formula  system  functional  remark  lowest-energy charge state over the entire In0.5Ga0.5As bandgap [e]
As dangling bond (back-bonded to two Ga and one In) with added Cl near the Al2O3/In0.5Ga0.5As(110) interface  in In0.5Ga0.5As, 1.0 Å from interface 2 (lower (110) face of In0.5Ga0.5As, against Al2O3)  HISS  one site in one model; shallow levels aren't counted; a lower structure may be missing; the passivant also bonds to other atoms; a nearby site is lower; a lower state of another sort isn't counted  0.00